CuAl7 (space group P1, no. 1), Va_Al^{0} (next to 8 Al and 4 Cu), supercell size: 32 atoms by PBEsol -> electronic DOS in a window of about ±0.4 eV centered on the Fermi energy 0.360 states/eV per atom
Hf3Co4Si4 (space group Immm, no. 71), Co_Hf^{0} (6-fold site), supercell size: 33 atoms by PBEsol -> electronic DOS in a window of about ±0.4 eV centered on the Fermi energy 0.698 states/eV per atom, DOS spin polarization near E_F -3.64 %, total magnetization of the cell 1.511 Bohr magnetons, maximum local spin moment 0.979 Bohr magnetons
Ba4Mg3ZnGe4 (space group Imm2, no. 44) by r²SCAN -> electronic DOS in a window of about ±0.4 eV centered on the Fermi energy 0.190 states/eV per atom, mixing enthalpy with respect to P63/mmc BaZnGe and P63/mmc BaMgGe 10.96 meV atom⁻¹
MgAu6 (space group P4/mmm, no. 123) by MS1 -> electronic DOS in a window of about ±0.4 eV centered on the Fermi energy 0.279 states/eV per atom
hcp Ti, Al_Ti, on 1 of 36 sublattice sites by PBEsol -> electronic DOS in a window of about ±0.4 eV centered on the Fermi energy 1.243 states/eV per atom
Co5Ge (space group Cmmm, no. 65), Va_Co^{0} (site 1 of 3), supercell size: 36 atoms by PBEsol -> electronic DOS in a window of about ±0.4 eV centered on the Fermi energy 1.222 states/eV per atom, DOS spin polarization near E_F -44.64 %, total magnetization of the cell 36.4 Bohr magnetons, maximum local spin moment 1.450 Bohr magnetons
Sc3NiGa2Al3 (space group P31m), Hg substituting for Ga, 1 in 6 by HSE06 -> electronic DOS in a window of about ±0.4 eV centered on the Fermi energy 0.240 states/eV per atom
NbAu4Ag (space group P4/mmm, no. 123), Va_Ag^{0}, supercell size: 24 atoms by PBEsol -> electronic DOS in a window of about ±0.4 eV centered on the Fermi energy 0.500 states/eV per atom
Mg14InSn (space group P4/mmm, no. 123) by HSEsol -> electronic DOS in a window of about ±0.4 eV centered on the Fermi energy 0.359 states/eV per atom
Ba3Sn2BiO9 (space group P-3m1, no. 164), Va_Ba^{0} (site 2 of 2), supercell size: 30 atoms by r²SCAN (remark: doubtful: the average over energy may be far from the value at the Fermi level itself, and can even change the other way) -> electronic DOS in a window of about ±0.4 eV centered on the Fermi energy 0.257 states/eV per atom
YSb4Te7 (space group P-3m1, no. 164), H_i^{0}, supercell size: 36 atoms by optB88-vdW -> electronic DOS in a window of about ±0.4 eV centered on the Fermi energy 0.333 states/eV per atom
TiAuAl2 (space group P4/mmm), Zr substituting for Ti, 12.5% Zr by PBEsol -> electronic DOS in a window of about ±0.4 eV centered on the Fermi energy 0.467 states/eV per atom